Calculated properties

We ran r2SCAN+rVV10 with HSE06 band edges on F-43m CdSe(110) on C2/m BaBiO3(10-1) and found that its valence band lineup (CdSe measured from BaBiO3) is -0.663 eV and its conduction band lineup (CdSe measured from BaBiO3) is 0.139 eV. When a SrNiF6(10-10) [R-3m]/SnO2(110) [P4_2/mnm] junction is calculated with r2SCAN+rVV10 with HSE06 band edges, the valence band lineup (SrNiF6 measured from SnO2) is -2.36 eV and the conduction band lineup (SrNiF6 measured from SnO2) is -1.38 eV. When a TlSbTe2(10-14) [R-3m]/GaP(110) [F-43m] junction is calculated with r2SCAN+rVV10 with HSE06 band edges, the valence band lineup (TlSbTe2 measured from GaP) is 0.645 eV and the conduction band lineup (TlSbTe2 measured from GaP) is -1.46 eV. We ran r2SCAN+rVV10 with HSE06 band edges on a La2SiO5(100) [P2_1/c]/BiVO4(010) [C2/c] junction and found that its valence band lineup (La2SiO5 measured from BiVO4) is -0.0622 eV and its conduction band lineup (La2SiO5 measured from BiVO4) is 3.04 eV. We ran r2SCAN+rVV10 with HSE06 band edges on a ScNiSb(110) [F-43m]/BaSnO3(110) [Pm-3m] junction, lattice match 4 and found that its valence band lineup (ScNiSb measured from BaSnO3) is 3.68 eV and its conduction band lineup (ScNiSb measured from BaSnO3) is 1.45 eV. We ran r2SCAN+rVV10 with HSE06 band edges on P3121 B2O3(01-11) on R3m MoS2(0001) and found that its valence band lineup (B2O3 measured from MoS2) is -4.03 eV and its conduction band lineup (B2O3 measured from MoS2) is 3.07 eV. We ran r2SCAN+rVV10 with HSE06 band edges on a La2O3(0001) [P-3m1]/BaO(100) [Fm-3m] junction and found that its valence band lineup (La2O3 measured from BaO) is -1.46 eV and its conduction band lineup (La2O3 measured from BaO) is 0.583 eV. When a SiC(110) [F-43m]/Te2SO7(010) [Pmn2_1] junction is calculated with r2SCAN+rVV10 with HSE06 band edges, the valence band lineup (SiC measured from Te2SO7) is 2.35 eV and the conduction band lineup (SiC measured from Te2SO7) is -0.252 eV. We ran r2SCAN+rVV10 with HSE06 band edges on F-43m CdS(110) on Pm-3m BaZrO3(110) and found that its valence band lineup (CdS measured from BaZrO3) is 1.28 eV and its conduction band lineup (CdS measured from BaZrO3) is -1.29 eV. When a CaCrO4(110) [I4_1/amd]/InVO4(011) [Cmcm] junction is calculated with r2SCAN+rVV10 with HSE06 band edges, the valence band lineup (CaCrO4 measured from InVO4) is 0.0388 eV and the conduction band lineup (CaCrO4 measured from InVO4) is -1.05 eV. We ran r2SCAN+rVV10 with HSE06 band edges on Fm-3m KCl(100) on Pnma SrGd2O4(001) (remark: 4f levels left out) and found that its valence band lineup (KCl measured from SrGd2O4) is -1.77 eV and its conduction band lineup (KCl measured from SrGd2O4) is -0.260 eV. We ran r2SCAN+rVV10 with HSE06 band edges on Fm-3m PbTe(100) on I4/mmm SrO2(001) and found that its valence band lineup (PbTe measured from SrO2) is 1.65 eV and its conduction band lineup (PbTe measured from SrO2) is -2.67 eV.